Task: estimate the r²SCAN result for the bcc Mo(110) / 7.1 C atoms per nm² / bcc W(110) junction (from bottom to top, strain no more than 0.3%, close-packed rows aligned) (remark: an idealized interface; a lower structure may exist).
Answer: mean Bader charge of the interlayer's C atoms -1.51 e, shortest C-Mo distance 2.04 Å and shortest C-W distance 3.57 Å

Q: What does r²SCAN give for the L1_2 Al3Sc(111) homojunction at an interfacial C coverage of 3.5 atoms nm⁻² (stack order bottom → top, close-packed atomic rows parallel, both electrodes aligned) (remark: an idealized interface; a lower structure may exist)?
A: The mean Bader charge of the interlayer's C atoms is -3.24 e, the shortest C-Al distance is 2.01 Å and the shortest C-Sc distance is 2.17 Å.

Task: estimate the r²SCAN result for the fcc Rh(111) junction with an C areal density of 7.1 × 10¹⁸ m⁻² between the two Rh leads (listed bottom first, close-packed rows parallel across the junction, the two leads twinned) (remark: an idealized interface).
Answer: mean Bader charge of the interlayer's C atoms -0.60 e and shortest C-Rh distance 1.99 Å

Task: estimate the r²SCAN result for the CsCl-type RuAl(110)/12.7 C atoms per nm²/CsCl-type RuAl(110) junction (written bottom/top, parallel close-packed rows) (remark: an idealized interface; a lower structure may exist).
Answer: mean Bader charge of the interlayer's C atoms -0.89 e, shortest C-Al distance 2.09 Å and shortest C-Ru distance 2.02 Å

Task: estimate the r²SCAN result for the fcc Ir(001) junction with an C areal density of 6.8 × 10¹⁸ m⁻² between the two Ir leads (written bottom/top, parallel close-packed rows) (remark: an idealized interface).
Answer: mean Bader charge of the interlayer's C atoms -0.28 e and shortest C-Ir distance 2.05 Å